{"compound": "CaGa4O7", "space_group": "C2/c", "system": "Ge substituting for O (site 1 of 4), 1 in 14", "method": "r2SCAN+D3(BJ)-ATM", "substitution energy [eV]": 7.23}
{"compound": "tetragonal Nb₃TiC₂N₂", "space_group": "I4/mmm, #139", "system": "substitutional Sb impurity at the Nb site (Sb(Nb)) (next to 2 C and 4 N), 1 in 12", "method": "r²SCAN", "substitution energy [eV]": 5.96}
{"compound": "wolframite-type indium vanadate", "space_group": "P2/c, #13", "system": "substitutional Y impurity at the In site (Y(In)), 1 in 4", "method": "MS-PBEl", "remark": "doubtful: it includes the strain energy of another functional's geometry", "substitution energy [eV]": -5.60}
{"compound": "hexagonal CuNiCo₄", "space_group": "P6̄, #174", "system": "substitutional Pd impurity at the Cu site (Pd(Cu)), 1 in 6", "method": "r²SCAN", "remark": "doubtful: it includes the strain energy of another functional's geometry", "substitution energy [eV]": -0.11}
{"compound": "RbLiCrO4", "space_group": "P63", "system": "N substituting for O (5-fold site), 1 in 24", "method": "r2SCAN+rVV10", "substitution energy [eV]": 5.12}
{"compound": "triclinic SnY₂Te₄", "space_group": "P1̄, #2", "system": "substitutional Bi impurity at the Sn site (Bi(Sn)), 1 in 5", "method": "LDA", "remark": "doubtful: it includes the strain energy of another functional's geometry", "substitution energy [eV]": 0.53}
{"compound": "trigonal Sc₂GeSb₂Te₇", "space_group": "P3̄m1, #164", "system": "substitutional As impurity at the Te site (As(Te)) (next to 3 Sc), 1 in 21", "method": "LDA", "remark": "doubtful: it includes the strain energy of another functional's geometry", "substitution energy [eV]": 1.20}
{"compound": "MoIr3", "space_group": "P63/mmc", "system": "Ti substituting for Ir, 1 in 18", "method": "r2SCAN+SOC", "remark": "doubtful: it includes the strain energy of another functional's geometry", "substitution energy [eV]": -0.80}
{"compound": "wolframite InTaO4", "space_group": "P2/c", "system": "Pd substituting for Ta, 1 in 4", "method": "MACE-MPA-0 (machine-learned potential)", "substitution energy [eV]": 10.17}
{"compound": "roquesite (copper indium sulfide)", "system": "substitutional Se impurity at the Cu site (Se(Cu)), 1 in 8", "method": "r²SCAN", "substitution energy [eV]": 2.46}
{"compound": "monoclinic Hg₂Cd₃S₃Se₂", "space_group": "C2, #5", "system": "substitutional In impurity at the Hg site (In(Hg)), 1 in 6", "method": "PET-MAD-S 1.6 (machine-learned potential)", "substitution energy [eV]": -1.06}
{"compound": "rhombohedral Hf₅S₈", "space_group": "R3̄m, #166", "system": "substitutional Br impurity at the S site (Br(S)) (3-fold site), 1 in 16", "method": "r²SCAN", "substitution energy [eV]": 0.78}
{"compound": "orthorhombic SnTiS₂Se₂", "space_group": "Imm2, #44", "system": "substitutional Sb impurity at the Ti site (Sb(Ti)), 1 in 6", "method": "TM", "remark": "doubtful: it includes the strain energy of another functional's geometry", "substitution energy [eV]": 2.80}
{"compound": "orthorhombic Al₃TaLaSr₃O₁₂", "space_group": "Amm2, #38", "system": "substitutional Ga impurity at the Al site (Ga(Al)) (site 2 of 2), 1 in 6", "method": "TM", "remark": "doubtful: it includes the strain energy of another functional's geometry", "substitution energy [eV]": 3.16}
{"compound": "WRu12", "space_group": "Im-3", "system": "Au substituting for Ru, 1 in 24", "method": "mBEEF", "remark": "doubtful: it includes the strain energy of another functional's geometry", "substitution energy [eV]": 0.44}
{"compound": "monoclinic HfSnK₂Se₄", "space_group": "P2/m, #10", "system": "substitutional Sb impurity at the Sn site (Sb(Sn)), 1 in 4", "method": "WC", "remark": "doubtful: it includes the strain energy of another functional's geometry", "substitution energy [eV]": 0.80}
{"compound": "monoclinic SnGe₁₁", "space_group": "Pm, #6", "system": "substitutional Sb impurity at the Ge site (Sb(Ge)) (site 1 of 11), 1 in 44", "method": "HSE06", "remark": "doubtful: it includes the strain energy of another functional's geometry", "substitution energy [eV]": 0.73}
{"compound": "orthorhombic AlZn₂NO₂", "space_group": "Cmc2₁, #36", "system": "substitutional Ga impurity at the Zn site (Ga(Zn)), 1 in 12", "method": "LDA", "remark": "doubtful: it includes the strain energy of another functional's geometry", "substitution energy [eV]": 0.56}
{"compound": "orthorhombic VMgO₃", "space_group": "Cmcm, #63", "system": "substitutional Mn impurity at the Mg site (Mn(Mg)), 1 in 6", "method": "WC", "remark": "doubtful: it includes the strain energy of another functional's geometry", "substitution energy [eV]": 2.72}
{"compound": "monoclinic Ta₂ThO₇", "space_group": "C2/m, #12", "system": "substitutional F impurity at the O site (F(O)) (site 1 of 7), 1 in 28", "method": "SevenNet-l3i5 (machine-learned potential)", "substitution energy [eV]": -0.10}
{"compound": "SnGe5Te6", "space_group": "Cm", "system": "In substituting for Ge (site 4 of 5), 1 in 15", "method": "AM05", "remark": "doubtful: it includes the strain energy of another functional's geometry", "substitution energy [eV]": -0.14}
{"compound": "monoclinic Pt₃Si", "system": "substitutional Ir impurity at the Pt site (Ir(Pt)) (site 2 of 3), 1 in 24", "method": "optPBE-vdW", "remark": "doubtful: it includes the strain energy of another functional's geometry", "substitution energy [eV]": 0.45}
{"compound": "Mo3Al2C", "space_group": "P4132", "system": "Ag substituting for Mo, 1 in 12", "method": "OFR2", "remark": "doubtful: it includes the strain energy of another functional's geometry", "substitution energy [eV]": 1.79}
{"compound": "Ca2Pt3InGa4", "space_group": "C222", "system": "Ge substituting for Ga (site 1 of 3), 1 in 12", "method": "HSE06", "remark": "doubtful: it includes the strain energy of another functional's geometry", "substitution energy [eV]": 0.31}